DFT results

[hybrid DFT (HSE06)] Ag5PdAl9 in R3: ΔH_f = -0.12 eV atom⁻¹
[r2SCAN+SOC] TaNb2C3 in P4/nmm, No. 129: ΔH_f = -0.71 eV atom⁻¹
[hybrid DFT (HSE06)] In2Ga3As3Sb2 in Imm2, No. 44 (remark: doubtful: it includes the strain energy of another functional's geometry): ΔH_f = -0.31 eV atom⁻¹
[DFT (r2SCAN)] LiLa2TaO6 in R-3, No. 148 (remark: doubtful: it includes the strain energy of another functional's geometry): ΔH_f = -3.43 eV atom⁻¹